Simulation summary

We ran r2SCAN+rVV10 on a Na adatom on Al(111) and found that its shortest distance to an Al atom at the most stable adsorption site is 3.09 Å, its z_ad − z_top(clean) at the lowest-energy site is 2.65 Å, its absolute Hirshfeld spin moment of the adatom at its most stable site is 0.00 μ_B and its hcp-hollow energy minus fcc-hollow energy is -0.005 eV.